DFT results

Crystal	Case	Functional	Remark	Initial-state O 1s core-level binding energy shift relative to the O average in the defect-free film [eV]	Initial-state O 1s core-level binding energy shift relative to the same atom in the defect-free structure [eV]
a-InGaZnO4 (cooling rate 3 K/ps)	O atom (bonded to 1 Ga and 2 Zn; to 1 In, 1 Ga and 2 Zn without the defect; 2.64 Å from the defect) at interstitial H (charge -1; as a hydroxyl; nearest metals Zn at 2.3 Å, Zn at 2.5 Å, In at 2.6 Å, In at 2.6 Å and Ga at 3.0 Å)	r2SCAN	not checked against measurements; a learned potential made the glass; it may ionize in a larger cell; metals trap two of the electrons, and in HSE06 such forms are almost never as stable as charge +1; without the cell's charged background, about 0.2 eV higher per unit of positive charge; with the core hole its sign may differ	-0.20	-0.19